First-principles data

## MAX-phase Ti2AlN(11-20) surface, slab thickness = 4.4 Å
GGA-PBEsol results
mean density of states in a window of roughly ±0.2 eV centred on EF: 0.605 states/eV per atom

## Cr2CO (space group P-6m2, no. 187)
revPBE results
remark: doubtful
mean density of states in a window of roughly ±0.2 eV centred on EF: 0.785 states/eV per atom
average Fermi velocity: 3.469 10⁵ m/s

## NbFeZn2 (space group P4/mmm), (110) surface, 5.8 Å film
GGA-PBEsol results
mean density of states in a window of roughly ±0.2 eV centred on EF: 0.795 states/eV per atom
spin polarisation near the Fermi level: -23.28 %
maximum site-projected spin moment: 2.522 μB

## rock-salt titanium monocarbide(110) surface (space group Fm-3m, no. 225), slab thickness = 9.2 Å
vdW-DF2 results
mean density of states in a window of roughly ±0.2 eV centred on EF: 0.393 states/eV per atom

## α-NaHg(001) surface, slab thickness = 5.4 Å
GGA-PBE results
mean density of states in a window of roughly ±0.2 eV centred on EF: 0.419 states/eV per atom

## WGeSi(001) surface (space group Cmcm, no. 63), slab thickness = 6.9 Å
PW91 results
mean density of states in a window of roughly ±0.2 eV centred on EF: 0.638 states/eV per atom

## TaWMo (space group Cmmm)
GGA-PBE results
mean density of states in a window of roughly ±0.2 eV centred on EF: 0.470 states/eV per atom

## pyrite-type palladium diselenide(110) surface, slab thickness = 8.8 Å
GGA-PBE results
mean density of states in a window of roughly ±0.2 eV centred on EF: 0.576 states/eV per atom